Calculated properties

compound	space group	method	hole eff. mass (directional harmonic avg.) [m0]
C4H6O2Se2	P-1	rVV10	2.692